DFT results

LDA run on RuNiAu5Al [Pmm2] finished: electronic density of states near the Fermi level (within about 0.2 eV) = 0.878 states/eV per atom
r²SCAN run on Pd₅Ag₄ [I4/m] finished: electronic density of states near the Fermi level (within about 0.2 eV) = 0.585 states/eV per atom
r²SCAN run on TiAlO3 [R-3], +1.5% biaxial strain in the (0001) plane, other dimensions held finished: electronic density of states near the Fermi level (within about 0.2 eV) = 0.404 states/eV per atom, spin polarisation in the vicinity of the Fermi level = 100 %, maximum local spin moment = 0.862 μB, ⟨σ∥⟩ (tension positive) = 8.003 GPa
LAK run on MgRuCuZn [Pmmm], +3.6% biaxial strain in the (001) plane, other dimensions held finished: electronic density of states near the Fermi level (within about 0.2 eV) = 0.449 states/eV per atom, Fermi velocity averaged over the Fermi surface = 4.268 10⁵ m/s
GGA-PBEsol run on W2GaC [P63/mmc] finished: electronic density of states near the Fermi level (within about 0.2 eV) = 0.530 states/eV per atom
LDA+SOC run on VPt [P4/nmm] finished: electronic density of states near the Fermi level (within about 0.2 eV) = 0.910 states/eV per atom
GGA-PBEsol run on NbMoCu₃Al₃ [Pmm2], under uniaxial strain of -2.4% in the [001] direction finished: electronic density of states near the Fermi level (within about 0.2 eV) = 0.579 states/eV per atom
GGA-PBEsol run on MoAgCl₆ [R3̄], under uniaxial strain of +1% in the [11̄00] direction finished: electronic density of states near the Fermi level (within about 0.2 eV) = 0.562 states/eV per atom, spin polarisation in the vicinity of the Fermi level = 97.06 %, maximum local spin moment = 0.742 μB, ΔE vs. the undeformed cell = 0.216 meV per atom, uniaxial tensile stress (negative in compression) = 0.274 GPa
GGA-PBEsol run on InSe [I4/mmm], +1% biaxial strain in the (001) plane, other dimensions held finished: electronic density of states near the Fermi level (within about 0.2 eV) = 0.154 states/eV per atom, Fermi velocity averaged over the Fermi surface = 4.887 10⁵ m/s, ΔE vs. the undeformed cell = 1.950 meV per atom, ⟨σ∥⟩ (tension positive) = 1.304 GPa
r²SCAN run on BaAg2As2 [I4/mmm], +1.6% uniaxial strain along [001] finished: electronic density of states near the Fermi level (within about 0.2 eV) = 0.357 states/eV per atom, ΔE vs. the undeformed cell = 0.960 meV per atom, uniaxial tensile stress (negative in compression) = 0.798 GPa
MS-B86bl run on Pd₂Pb [P6₃/mmc], +2% biaxial strain in (0001), no Poisson relaxation (remark: doubtful: the average over energy may be far from the value at the Fermi level itself, and can even change the other way) finished: electronic density of states near the Fermi level (within about 0.2 eV) = 0.518 states/eV per atom
vdW-DF-cx run on Pt₃Ni [P4/mmm] finished: electronic density of states near the Fermi level (within about 0.2 eV) = 1.625 states/eV per atom, Fermi velocity averaged over the Fermi surface = 3.133 10⁵ m/s, spin polarisation in the vicinity of the Fermi level = -18.53 %, maximum local spin moment = 0.641 μB
GGA-PBEsol run on Ba₂AgCd₄Al₃ [P4̄m2], fixed Ba₂AgIn₄Al₃ cell (remark: doubtful) finished: electronic density of states near the Fermi level (within about 0.2 eV) = 0.652 states/eV per atom
rVV10 run on ErSeI [Pmmn], -0.5% biaxial strain in the (001) plane (remark: not the ground state) finished: electronic density of states near the Fermi level (within about 0.2 eV) = 1.601 states/eV per atom, spin polarisation in the vicinity of the Fermi level = -82.40 %, maximum local spin moment = 2.766 μB, ΔE vs. the undeformed cell = 0.239 meV per atom, ⟨σ∥⟩ (tension positive) = -0.336 GPa
r²SCAN run on ScOs2Ge2 [I4/mmm] finished: electronic density of states near the Fermi level (within about 0.2 eV) = 0.628 states/eV per atom, GH = 53.02 GPa, Hill-averaged Young's modulus = 144.4 GPa, single-crystal elastic constant C11 = 236.9 GPa, single-crystal elastic constant C12 = 134.6 GPa, single-crystal elastic constant C13 = 142.2 GPa
GGA-PBEsol run on Hf2FeCu [P4/mmm] finished: electronic density of states near the Fermi level (within about 0.2 eV) = 0.800 states/eV per atom, Fermi velocity averaged over the Fermi surface = 2.885 10⁵ m/s, GH = 53.46 GPa, Hill-averaged Young's modulus = 144.3 GPa, single-crystal elastic constant C11 = 240.5 GPa, single-crystal elastic constant C12 = 120.1 GPa
r²SCAN run on Mo3TaC2N2 [R-3m] finished: electronic density of states near the Fermi level (within about 0.2 eV) = 0.531 states/eV per atom
r²SCAN run on IrPdSi₂ [Pmc2₁] (remark: doubtful: the average over energy may be far from the value at the Fermi level itself, and can even change the other way) finished: electronic density of states near the Fermi level (within about 0.2 eV) = 0.204 states/eV per atom
GGA-PBEsol run on Cd3LaZr2 [P4/mmm], on the lattice of Mg3LaZr2 finished: electronic density of states near the Fermi level (within about 0.2 eV) = 1.022 states/eV per atom
HSE run on Cu3NiTe4 [P-43m] finished: electronic density of states near the Fermi level (within about 0.2 eV) = 0.520 states/eV per atom
BEEF-vdW run on Sc₄CdCu₂Zn [R3̄m] finished: electronic density of states near the Fermi level (within about 0.2 eV) = 0.958 states/eV per atom
GGA-PBEsol run on Co₂Ag₂Ru₃ [Cm] finished: electronic density of states near the Fermi level (within about 0.2 eV) = 1.161 states/eV per atom, spin polarisation in the vicinity of the Fermi level = -7.71 %, maximum local spin moment = 1.477 μB
SCAN run on L12 ZrIr₃, pressure: 2 GPa finished: electronic density of states near the Fermi level (within about 0.2 eV) = 0.614 states/eV per atom, Fermi velocity averaged over the Fermi surface = 5.495 10⁵ m/s
BLYP run on Y₂Ir₂Co [Immm], pressure: 5 GPa finished: electronic density of states near the Fermi level (within about 0.2 eV) = 1.031 states/eV per atom, spin polarisation in the vicinity of the Fermi level = -43.66 %, maximum local spin moment = 1.000 μB